Computed values

| formula | symmetry | theory | n∞ | high-frequency dielectric constant | optical constant n at 589 nm | long-wavelength birefringence | birefringence at a wavelength of 589 nm | direct optical absorption onset E_onset at 1 μm⁻¹ [eV] |
|---|---|---|---|---|---|---|---|---|
| Sr₂CeCu₂S₅ | C2/m | r²SCAN shifted to the HSE06 gap | 2.65 | 7.00 | 3.07 | 0.391 | 0.672 | 1.55 |